Calculated properties

Ta$_2$Nb$_5$ (R$\bar{3}$m), (10$\bar{1}$1)-oriented surface, slab thickness = 7.9 Å; mBEEF; E$_{vac}$ − E$_F$ 3.78 eV
Ca$_2$RhF$_8$ (C2/m), (001)-oriented surface, slab thickness = 12.7 Å; BEEF-vdW; E$_{vac}$ − E$_F$ 6.45 eV
ZrAu (P4/mmm), (101)-oriented surface, slab thickness = 9.8 Å; DFT-r2SCAN; E$_{vac}$ − E$_F$ 4.18 eV
YPd$_2$Si$_2$, (100) thin film, ≈8 Å thick, Pd → Au substitution at the outermost Pd sites; HSEsol; E$_{vac}$ − E$_F$ 4.54 eV
Sr$_2$CaAu (Pnma), (110)-oriented surface, slab thickness = 9.4 Å; MS-PBEl; E$_{vac}$ − E$_F$ 2.54 eV
PuB$_{12}$ (Fm$\bar{3}$m), (001)-oriented surface, slab thickness = 7.4 Å; DFT-r2SCAN; E$_{vac}$ − E$_F$ 5.23 eV
Nb$_4$AlC$_2$As (P$\bar{6}$m2), (11$\bar{2}$0)-oriented surface, slab thickness = 6.4 Å; AM05; E$_{vac}$ − E$_F$ 3.47 eV
MgIr$_2$Sn$_2$ (P$\bar{3}$m1), (0001)-oriented surface, slab thickness = 10.8 Å; TM; E$_{vac}$ − E$_F$ 4.58 eV
ScRhGe (Pnma), (010) surface, 4.1 Å film; EV93; E$_{vac}$ − E$_F$ 3.59 eV
Au$_8$Ga$_3$Sn$_2$ (C2/m), (100)-oriented surface, slab thickness = 20.0 Å; DFT-HSE06; E$_{vac}$ − E$_F$ 4.43 eV
Pt$_4$Ni$_4$Ga, (100) thin film, roughly 8 angstroms thick, using the ordered phase's crystallographic axes; DFT-r2SCAN (remark: doubtful); E$_{vac}$ − E$_F$ 4.68 eV
CrIr$_2$Zn (P4/mmm), (110)-oriented surface, slab thickness = 3.8 Å; vdW-DF-cx; E$_{vac}$ − E$_F$ 4.77 eV